{"formula": "gaseous SiH3(NsBu2)", "case": "name: (di-sec-butylamino)silane (DSBAS)", "xc": "binary-encounter-Bethe (BEB) theory on Hartree-Fock orbitals with an ωB97M-V threshold", "remark": "not checked against measurements", "total ionisation cross section σ_ion for 8 eV electrons [Å²]": 0.00298, "total ionisation cross section σ_ion for 10 eV electrons [Å²]": 0.376, "total ionisation cross section σ_ion for 12 eV electrons [Å²]": 0.741, "total ionisation cross section σ_ion for 15 eV electrons [Å²]": 2.78, "total ionisation cross section σ_ion for 20 eV electrons [Å²]": 8.69, "total ionisation cross section σ_ion for 30 eV electrons [Å²]": 17.7}
{"formula": "gaseous In(tBu)3", "case": "name: tris(tert-butyl)indium", "xc": "binary-encounter-Bethe (BEB) theory on Hartree-Fock orbitals with an ωB97M-V threshold", "remark": "not checked against measurements", "total ionisation cross section σ_ion for 8 eV electrons [Å²]": 0.198, "total ionisation cross section σ_ion for 10 eV electrons [Å²]": 1.19, "total ionisation cross section σ_ion for 12 eV electrons [Å²]": 2.11, "total ionisation cross section σ_ion for 15 eV electrons [Å²]": 5.04, "total ionisation cross section σ_ion for 20 eV electrons [Å²]": 12.9, "total ionisation cross section σ_ion for 30 eV electrons [Å²]": 24.6}